Q: What does r²SCAN with HSE06 band edges give for the ScGa3/3C-SiC(100) contact (remark: this method failed its lab check)?
A: The φBn is 0.16 eV and the φBp is 2.06 eV.

Q: What does r²SCAN+rVV10 give for a film of HfS3(001) on K2SO4(010)?
A: The work of separation is 0.27 J m-2, the minimum distance across the interface d_min is 3.06 Å and the interface dipole is -0.07 eV.

Task: estimate the HSE06 hybrid DFT result for SiO2/Si(110):Cl_i, graded interface (1.59×10¹⁴ per cm²) (remark: a lone dopant may differ; an idealized interface; this method failed its lab check).
Answer: energy change on moving the impurity from bulk silicon to the interface -2.73 eV and dopant-induced potential step at the SiO2/Si interface (positive when SiO2 bands rise relative to Si) 0.25 eV

Q: What does r2SCAN meta-GGA give for the 1L-MoTe2/amorphous Mg0.8Nb0.2O1.11N0.12 interface (remark: a learned potential made the glass; this method failed its lab check)?
A: The gate insulator density ρ_ins is 3.560 g cm⁻³ and the insulator ε∞ is 3.523.